Simulation summary

Q: What does DFT (r2SCAN) give for BaCa2La in R3m?
A: The distance between the nearest calcium and lanthanum atoms is 3.87 angstrom and the Ba–Ba nearest-neighbor distance is 4.01 angstrom.

Q: What does DFT (r2SCAN) give for CuGdSb2 in P4/nmm?
A: The distance between the nearest copper and antimony atoms is 2.65 angstrom, the Sb–Sb nearest-neighbor distance is 3.03 angstrom and the distance between the nearest gadolinium and antimony atoms is 3.18 angstrom.

Task: estimate the DFT (r2SCAN) result for BiCa2Pd9 in P4/mmm.
Answer: distance between the nearest palladium and bismuth atoms 2.86 angstrom, Pd–Pd nearest-neighbor distance 2.86 angstrom and distance between the nearest calcium and palladium atoms 2.88 angstrom

Q: What does r2SCAN+U give for Br6CdNaNp in P-31c?
A: The distance between the nearest cadmium and bromine atoms is 2.79 angstrom, the distance between the nearest neptunium and bromine atoms is 2.92 angstrom and the distance between the nearest sodium and bromine atoms is 3.02 angstrom.